Relaxed structures from a DFT study of Au on Ge's site at the 90° Shockley partial in Ge (Fd-3m)

They can include metastable forms and reference structures, such as a clean host or a free molecule. Learned potentials proposed many of the starting structures, and made any amorphous part.

The defect in the dipole's cell (AuGe575, net moment 1 μB), relaxed in r2SCAN:
576
Lattice="19.6782 -19.7375 0.0104 21.9969 19.7375 -0.0297 0 0 16.0607" pbc="T T T"
Ge 20.504 -16.855 0.018
Ge 22.786 -16.018 0.014
Ge 15.732 -13.569 0.013
Ge 22.693 -13.56 0.009
Ge 18.051 -12.738 0.014
Ge 24.972 -12.695 0.004
Ge 11.009 -10.305 0.016
Ge 18.019 -10.27 0.009
Ge 24.941 -10.253 -0.001
Ge 20.341 -9.45 0.006
Ge 20.372 -6.986 0.006
Ge 15.729 -6.159 0.001
Ge 22.697 -6.163 0
Ge 29.563 -6.211 0.003
Ge 8.612 -6.147 0.009
Ge 29.575 -3.766 -0.005
Ge 36.288 -3.754 0
Ge 8.527 -3.669 -0.002
Ge 15.832 -3.688 0.001
Ge 22.804 -3.7 0
Ge 3.827 -2.878 0.022
Ge 18.205 -2.876 -0.001
Ge 18.525 -0.424 0.007
Ge 38.293 -0.433 -0.017
Ge 1.131 0.416 0.036
Ge 20.862 0.418 -0.012
Ge 35.514 2.819 0.003
Ge 7.674 2.92 -0.006
Ge 21.156 2.871 -0.001
Ge 14.359 3.024 0.014
Ge 30.648 3.534 0.034
Ge 23.505 3.699 -0.001
Ge 37.821 3.701 -0.007
Ge 16.66 3.772 0
Ge 30.665 6.054 0.015
Ge 16.72 6.209 0.003
Ge 23.612 6.161 -0.003
Ge 33.004 6.923 -0.007
Ge 19.026 7.013 -0.004
Ge 25.955 6.967 0.001
Ge 25.984 9.438 -0.003
Ge 19.044 9.461 0
Ge 14.451 10.273 0.018
Ge 21.349 10.285 -0.008
Ge 28.317 10.252 0.008
Ge 21.311 12.742 -0.008
Ge 28.29 12.733 -0.005
Ge 16.703 13.542 -0.006
Ge 23.617 13.564 -0.01
Ge 23.52 16.025 -0.01
Ge 18.877 16.842 -0.006
Ge 31.83 -2.905 0.066
Ge 3.496 -0.413 0.084
Ge 7.952 0.45 0.072
Ge 14.42 12.713 0.05
Ge 13.925 0.646 0.273
Au 32.475 -0.527 0.629
Ge 11.605 0.652 1.303
Ge 11.043 3.005 1.84
Ge 12.196 -6.085 1.943
Ge 12.232 -3.578 1.874
Ge 34.737 -0.515 1.893
Ge 24.357 0.4 1.933
Ge 8.717 7.073 1.935
Ge 17.043 -16.85 2.024
Ge 19.338 -16.014 2.025
Ge 19.234 -13.556 2.019
Ge 26.125 -13.523 1.997
Ge 14.511 -12.794 2.021
Ge 21.536 -12.731 2.014
Ge 14.503 -10.297 2.011
Ge 21.5 -10.274 2.01
Ge 28.376 -10.24 1.978
Ge 16.841 -9.461 2.019
Ge 30.689 -9.482 1.997
Ge 9.839 -9.444 2.024
Ge 23.803 -9.44 2.009
Ge 30.681 -7.057 2.002
Ge 16.874 -6.981 2.021
Ge 23.83 -6.989 2.007
Ge 9.843 -6.932 2.011
Ge 19.218 -6.168 2.015
Ge 26.14 -6.174 1.998
Ge 5.032 -3.69 2.034
Ge 19.325 -3.7 2.018
Ge 26.228 -3.722 2.001
Ge 21.675 -2.874 2.005
Ge 28.543 -2.934 2.03
Ge 35.18 -2.927 2.025
Ge 7.354 -2.828 2.043
Ge 14.676 -2.815 1.985
Ge 28.926 -0.491 1.968
Ge 21.977 -0.42 1.987
Ge 17.491 0.427 2.035
Ge 39.364 0.424 1.992
Ge 4.266 2.888 2.015
Ge 17.719 2.885 2.011
Ge 24.666 2.854 1.992
Ge 34.2 3.532 2.013
Ge 27.064 3.631 1.987
Ge 20.042 3.708 2.007
Ge 6.51 3.771 1.979
Ge 13.272 3.902 1.994
Ge 27.134 6.115 1.995
Ge 34.169 6.051 2.001
Ge 20.146 6.166 2.003
Ge 13.298 6.309 2.006
Ge 29.498 6.902 2.031
Ge 15.606 7.045 2.009
Ge 22.466 6.995 2.002
Ge 29.511 9.413 2.011
Ge 15.606 9.476 2.018
Ge 22.498 9.457 2.002
Ge 17.9 10.292 2.004
Ge 24.821 10.277 2
Ge 17.857 12.737 2.003
Ge 24.794 12.745 2
Ge 20.147 13.561 2
Ge 27.115 13.577 2.002
Ge 20.044 16.011 1.994
Ge 22.325 16.849 1.994
Ge 22.015 19.312 2.003
Ge 32.947 -6.202 2.069
Ge 32.895 -3.743 2.107
Ge 15.178 -0.382 2.082
Ge 4.671 0.435 2.09
Ge 31.776 2.693 2.096
Ge 7.085 -0.355 2.197
Ge 31.243 0.248 2.604
Ge 11.742 -0.355 3.606
Ge 11.129 -2.765 3.909
Ge 27.713 0.358 3.923
Ge 35.838 0.392 3.903
Ge 9.888 3.857 3.861
Ge 9.873 6.281 3.919
Ge 20.513 -16.85 4.033
Ge 22.791 -16.009 4.032
Ge 15.737 -13.572 4.025
Ge 22.69 -13.558 4.023
Ge 18.055 -12.743 4.025
Ge 24.977 -12.727 4.015
Ge 11.006 -10.307 4.029
Ge 18.024 -10.278 4.022
Ge 24.937 -10.283 4.012
Ge 20.344 -9.456 4.018
Ge 27.229 -9.464 3.995
Ge 13.334 -9.431 4.01
Ge 20.375 -6.995 4.016
Ge 27.23 -7.037 4.006
Ge 13.349 -6.925 3.986
Ge 29.54 -6.304 4.012
Ge 22.694 -6.165 4.013
Ge 8.682 -6.06 4.029
Ge 15.711 -6.13 4.026
Ge 29.557 -3.899 4.027
Ge 36.31 -3.754 4.03
Ge 22.797 -3.708 4.009
Ge 15.786 -3.647 4.032
Ge 8.669 -3.536 4.022
Ge 3.798 -2.888 4.031
Ge 18.18 -2.861 4.026
Ge 25.12 -2.889 4.003
Ge 3.476 -0.423 4.037
Ge 25.38 -0.436 3.973
Ge 38.222 -0.429 3.97
Ge 1.148 0.425 4.014
Ge 20.874 0.417 4.026
Ge 28.178 2.795 4.033
Ge 35.512 2.848 4.008
Ge 14.294 2.912 3.978
Ge 21.166 2.872 4.01
Ge 7.622 3.018 4.013
Ge 16.606 3.717 4.013
Ge 23.517 3.696 3.997
Ge 37.828 3.701 4
Ge 16.697 6.172 4.013
Ge 23.623 6.164 4.002
Ge 33.001 6.92 4.013
Ge 19.008 6.99 4.008
Ge 25.969 6.974 3.997
Ge 12.16 7.078 4.01
Ge 19.034 9.442 4.006
Ge 12.15 9.498 4.015
Ge 26.002 9.454 4.001
Ge 14.454 10.275 4.022
Ge 21.338 10.273 4.009
Ge 28.342 10.286 4.008
Ge 14.431 12.707 4.043
Ge 21.303 12.73 4.006
Ge 28.338 12.786 4.003
Ge 16.711 13.541 4.018
Ge 23.606 13.554 4.004
Ge 23.5 16.012 4
Ge 18.889 16.851 4
Ge 18.5 -0.407 4.082
Ge 14.036 0.449 4.061
Ge 30.628 3.53 4.126
Ge 30.655 6.054 4.067
Ge 31.778 -2.985 4.19
Ge 8.052 0.629 4.299
Ge 31.205 -0.667 4.892
Ge 10.362 0.642 5.341
Ge 28.872 -0.652 5.804
Ge 10.924 2.984 5.869
Ge 17.028 -16.86 6.043
Ge 19.328 -16.025 6.042
Ge 19.227 -13.565 6.037
Ge 26.123 -13.51 6.037
Ge 14.556 -12.739 6.032
Ge 21.53 -12.741 6.033
Ge 14.527 -10.261 6.016
Ge 21.49 -10.285 6.029
Ge 28.383 -10.257 5.997
Ge 23.792 -9.459 6.02
Ge 30.683 -9.459 6.033
Ge 9.836 -9.448 6.037
Ge 16.859 -9.444 6.026
Ge 16.888 -6.975 6.022
Ge 23.809 -7.013 6.022
Ge 30.679 -7.038 6.04
Ge 9.841 -6.941 6.034
Ge 19.229 -6.165 6.022
Ge 26.113 -6.211 6.015
Ge 12.19 -6.092 6.009
Ge 26.164 -3.777 6.02
Ge 5.015 -3.713 6.027
Ge 19.337 -3.703 6.02
Ge 12.218 -3.587 5.984
Ge 28.463 -3.035 6.01
Ge 21.684 -2.872 6.017
Ge 35.174 -2.917 6.032
Ge 7.317 -2.824 6.019
Ge 21.988 -0.42 6.023
Ge 34.92 -0.447 5.981
Ge 24.326 0.42 5.996
Ge 39.38 0.416 5.971
Ge 4.271 2.9 6.029
Ge 17.705 2.879 6.024
Ge 24.637 2.872 6.015
Ge 13.234 3.747 5.994
Ge 20.037 3.701 6.014
Ge 27.012 3.676 6.012
Ge 34.321 3.674 6.04
Ge 6.521 3.793 6.042
Ge 27.112 6.147 6.015
Ge 34.232 6.147 6.021
Ge 13.267 6.193 6.001
Ge 20.142 6.163 6.014
Ge 29.469 6.946 6.041
Ge 8.732 7.048 5.954
Ge 15.571 7.003 6.017
Ge 22.468 6.983 6.011
Ge 15.588 9.447 6.027
Ge 22.498 9.446 6.012
Ge 29.499 9.44 6.022
Ge 17.893 10.256 6.014
Ge 24.821 10.263 6.01
Ge 17.864 12.699 6.009
Ge 24.788 12.731 6.008
Ge 20.146 13.558 6.012
Ge 27.107 13.557 6.008
Ge 20.051 16.015 6.009
Ge 22.336 16.851 6.009
Ge 22.058 19.32 5.998
Ge 32.978 -6.262 6.077
Ge 32.956 -3.841 6.129
Ge 14.63 -2.813 6.066
Ge 6.806 -0.385 6.126
Ge 4.504 0.432 6.068
Ge 17.321 0.433 6.092
Ge 32 2.798 6.142
Ge 14.895 -0.344 6.2
Ge 32.656 0.402 6.491
Ge 10.229 -0.388 7.62
Ge 10.85 -2.802 7.916
Ge 27.894 0.348 7.866
Ge 9.89 3.842 7.91
Ge 22.79 -16.016 8.046
Ge 15.736 -13.564 8.046
Ge 22.697 -13.558 8.04
Ge 18.054 -12.736 8.046
Ge 24.975 -12.692 8.036
Ge 11.006 -10.297 8.048
Ge 18.02 -10.269 8.04
Ge 24.946 -10.25 8.031
Ge 13.343 -9.454 8.026
Ge 20.341 -9.449 8.037
Ge 27.247 -9.433 8.005
Ge 13.375 -6.965 8.001
Ge 20.369 -6.986 8.036
Ge 27.266 -6.993 8.02
Ge 15.729 -6.157 8.031
Ge 22.692 -6.163 8.031
Ge 29.574 -6.192 8.042
Ge 8.61 -6.146 8.039
Ge 36.325 -3.794 8.013
Ge 8.526 -3.668 8.029
Ge 15.831 -3.687 8.031
Ge 22.793 -3.701 8.032
Ge 29.609 -3.747 8.049
Ge 18.202 -2.875 8.029
Ge 25.122 -2.878 8.022
Ge 18.523 -0.422 8.035
Ge 25.488 -0.431 7.961
Ge 38.353 -0.434 8.002
Ge 20.86 0.42 8.012
Ge 36.047 0.376 7.961
Ge 28.201 2.812 7.986
Ge 35.53 2.817 8.046
Ge 7.673 2.917 8.024
Ge 21.152 2.874 8.027
Ge 14.359 3.023 8.043
Ge 23.5 3.701 8.024
Ge 37.831 3.707 8.033
Ge 16.66 3.774 8.028
Ge 30.648 6.086 8.04
Ge 16.719 6.213 8.028
Ge 23.609 6.162 8.025
Ge 9.865 6.264 7.962
Ge 32.998 6.935 8.024
Ge 12.164 7.038 8.004
Ge 19.027 7.011 8.024
Ge 25.952 6.969 8.026
Ge 25.981 9.44 8.025
Ge 12.158 9.458 8.01
Ge 19.045 9.458 8.025
Ge 14.458 10.255 8.043
Ge 21.35 10.282 8.021
Ge 28.316 10.253 8.033
Ge 21.313 12.739 8.019
Ge 28.289 12.734 8.023
Ge 16.721 13.51 8.013
Ge 23.619 13.561 8.018
Ge 23.521 16.021 8.018
Ge 18.897 16.835 8.019
Ge 20.511 -16.854 8.05
Ge 3.828 -2.881 8.051
Ge 3.508 -0.415 8.116
Ge 1.15 0.418 8.071
Ge 7.949 0.448 8.103
Ge 30.617 3.585 8.063
Ge 14.435 12.686 8.073
Ge 31.921 -2.978 8.165
Ge 13.927 0.645 8.303
Ge 32.509 -0.646 8.733
Ge 11.607 0.651 9.333
Ge 34.806 -0.636 9.792
Ge 12.232 -3.576 9.905
Ge 11.044 3.004 9.87
Ge 19.236 -13.557 10.05
Ge 26.124 -13.527 10.027
Ge 21.537 -12.731 10.045
Ge 14.5 -10.3 10.041
Ge 21.5 -10.274 10.04
Ge 28.374 -10.25 10.008
Ge 16.838 -9.463 10.05
Ge 30.688 -9.497 10.025
Ge 23.802 -9.439 10.039
Ge 30.68 -7.08 10.031
Ge 23.828 -6.988 10.037
Ge 9.842 -6.928 10.043
Ge 19.214 -6.169 10.045
Ge 26.137 -6.17 10.027
Ge 12.196 -6.082 9.974
Ge 19.319 -3.7 10.048
Ge 26.225 -3.717 10.028
Ge 35.222 -3.029 10.043
Ge 21.665 -2.873 10.036
Ge 14.677 -2.813 10.017
Ge 28.781 -0.453 9.976
Ge 21.957 -0.418 10.021
Ge 24.323 0.409 9.972
Ge 39.39 0.421 10.024
Ge 4.266 2.885 10.047
Ge 17.72 2.889 10.042
Ge 24.652 2.861 10.022
Ge 34.171 3.524 10.036
Ge 27.046 3.646 10.018
Ge 20.043 3.709 10.039
Ge 6.51 3.768 10.01
Ge 13.273 3.9 10.025
Ge 34.159 6.047 10.026
Ge 27.126 6.127 10.025
Ge 20.145 6.168 10.035
Ge 13.3 6.306 10.036
Ge 15.608 7.041 10.041
Ge 22.467 6.994 10.034
Ge 8.715 7.066 9.964
Ge 29.506 9.425 10.042
Ge 22.497 9.456 10.033
Ge 17.905 10.283 10.035
Ge 24.821 10.275 10.032
Ge 17.866 12.725 10.034
Ge 24.793 12.744 10.032
Ge 20.153 13.555 10.03
Ge 27.115 13.574 10.033
Ge 20.052 16.005 10.026
Ge 22.331 16.845 10.025
Ge 22.032 19.309 10.034
Ge 17.052 -16.855 10.057
Ge 19.344 -16.014 10.058
Ge 14.503 -12.797 10.051
Ge 9.837 -9.438 10.057
Ge 16.871 -6.983 10.051
Ge 32.969 -6.289 10.115
Ge 5.031 -3.692 10.067
Ge 28.537 -2.916 10.059
Ge 7.353 -2.829 10.075
Ge 15.181 -0.381 10.114
Ge 4.671 0.433 10.126
Ge 17.496 0.43 10.067
Ge 31.703 2.764 10.135
Ge 29.488 6.921 10.063
Ge 15.611 9.469 10.05
Ge 32.956 -3.871 10.162
Ge 7.085 -0.356 10.23
Ge 31.071 0.358 10.39
Ge 11.743 -0.355 11.637
Ge 11.129 -2.764 11.94
Ge 35.802 0.352 11.87
Ge 9.888 3.854 11.891
Ge 9.873 6.278 11.949
Ge 24.976 -12.73 12.045
Ge 24.934 -10.286 12.042
Ge 20.34 -9.46 12.048
Ge 27.226 -9.468 12.022
Ge 13.333 -9.432 12.04
Ge 20.371 -6.998 12.046
Ge 27.226 -7.042 12.032
Ge 13.349 -6.925 12.016
Ge 29.534 -6.312 12.03
Ge 22.69 -6.166 12.042
Ge 29.559 -3.908 12.04
Ge 22.791 -3.708 12.036
Ge 25.11 -2.883 12.027
Ge 25.349 -0.427 12.011
Ge 38.2 -0.438 11.967
Ge 27.664 0.377 11.969
Ge 35.491 2.817 12.016
Ge 14.295 2.913 12.01
Ge 21.167 2.874 12.044
Ge 7.623 3.016 12.044
Ge 16.607 3.718 12.047
Ge 23.517 3.697 12.036
Ge 37.811 3.684 12.022
Ge 16.698 6.173 12.048
Ge 23.623 6.165 12.037
Ge 32.996 6.918 12.043
Ge 19.008 6.991 12.043
Ge 25.969 6.974 12.035
Ge 12.16 7.073 12.04
Ge 19.033 9.444 12.044
Ge 12.152 9.492 12.044
Ge 26.001 9.455 12.036
Ge 21.338 10.272 12.043
Ge 28.341 10.286 12.045
Ge 21.301 12.73 12.042
Ge 28.337 12.786 12.037
Ge 23.605 13.553 12.038
Ge 23.498 16.011 12.035
Ge 18.899 16.846 12.032
Ge 20.514 -16.852 12.065
Ge 22.792 -16.011 12.063
Ge 15.728 -13.586 12.052
Ge 22.689 -13.56 12.053
Ge 18.047 -12.751 12.054
Ge 11.005 -10.308 12.058
Ge 18.019 -10.284 12.051
Ge 8.681 -6.059 12.062
Ge 15.71 -6.13 12.057
Ge 36.332 -3.778 12.075
Ge 15.786 -3.646 12.064
Ge 8.668 -3.536 12.055
Ge 3.797 -2.889 12.065
Ge 18.18 -2.86 12.059
Ge 3.472 -0.424 12.074
Ge 18.502 -0.406 12.118
Ge 1.143 0.421 12.054
Ge 14.037 0.449 12.093
Ge 20.876 0.418 12.069
Ge 28.162 2.811 12.059
Ge 30.642 6.077 12.102
Ge 14.463 10.251 12.067
Ge 14.446 12.675 12.096
Ge 16.719 13.522 12.052
Ge 31.791 -3.018 12.162
Ge 30.6 3.574 12.169
Ge 8.053 0.628 12.332
Ge 31.239 -0.659 12.643
Ge 10.362 0.642 13.373
Ge 28.942 -0.648 13.762
Ge 10.924 2.984 13.9
Ge 14.521 -10.272 14.044
Ge 28.382 -10.256 14.025
Ge 23.791 -9.459 14.048
Ge 23.809 -7.011 14.049
Ge 26.112 -6.205 14.038
Ge 12.19 -6.093 14.04
Ge 26.166 -3.768 14.035
Ge 12.219 -3.588 14.015
Ge 28.465 -3.023 14.012
Ge 35.158 -2.92 14.048
Ge 34.905 -0.459 13.969
Ge 39.329 0.407 13.999
Ge 13.234 3.748 14.027
Ge 20.039 3.701 14.049
Ge 34.221 6.12 14.045
Ge 13.267 6.194 14.034
Ge 20.143 6.163 14.049
Ge 8.732 7.048 13.983
Ge 22.469 6.984 14.046
Ge 22.498 9.447 14.046
Ge 24.821 10.263 14.045
Ge 24.788 12.731 14.042
Ge 20.142 13.561 14.048
Ge 27.107 13.557 14.043
Ge 20.046 16.018 14.05
Ge 22.331 16.852 14.046
Ge 22.025 19.318 14.028
Ge 17.016 -16.865 14.066
Ge 19.319 -16.03 14.069
Ge 19.221 -13.57 14.066
Ge 26.122 -13.51 14.067
Ge 14.545 -12.754 14.059
Ge 21.526 -12.744 14.062
Ge 21.488 -10.286 14.058
Ge 9.838 -9.451 14.069
Ge 16.855 -9.451 14.056
Ge 30.683 -9.461 14.059
Ge 16.887 -6.979 14.052
Ge 30.675 -7.037 14.062
Ge 9.842 -6.943 14.065
Ge 32.97 -6.254 14.107
Ge 19.229 -6.167 14.053
Ge 32.924 -3.822 14.149
Ge 5.015 -3.713 14.06
Ge 19.339 -3.704 14.052
Ge 21.687 -2.873 14.05
Ge 7.316 -2.824 14.051
Ge 14.63 -2.813 14.097
Ge 21.998 -0.421 14.068
Ge 4.503 0.432 14.101
Ge 17.321 0.433 14.126
Ge 24.341 0.416 14.054
Ge 31.971 2.74 14.136
Ge 4.271 2.9 14.06
Ge 17.706 2.879 14.057
Ge 24.643 2.87 14.053
Ge 34.293 3.636 14.055
Ge 27.019 3.672 14.057
Ge 6.521 3.792 14.072
Ge 27.116 6.144 14.054
Ge 29.473 6.944 14.087
Ge 15.572 7 14.057
Ge 15.59 9.442 14.073
Ge 29.5 9.438 14.062
Ge 17.89 10.262 14.054
Ge 17.857 12.707 14.057
Ge 6.805 -0.385 14.16
Ge 14.894 -0.344 14.232
Ge 32.611 0.304 14.349
Ge 10.23 -0.388 15.651
Ge 10.85 -2.803 15.947
Ge 28.013 0.318 15.898
Ge 9.89 3.845 15.94
Ge 27.242 -9.438 16.033
Ge 13.376 -6.968 16.03
Ge 27.255 -6.999 16.045
Ge 25.138 -2.879 16.05
Ge 25.562 -0.439 15.996
Ge 35.959 0.369 16.015
Ge 28.228 2.791 16.021
Ge 9.864 6.268 15.993
Ge 12.162 7.044 16.035
Ge 12.155 9.467 16.042
Ge 13.344 -9.458 16.055
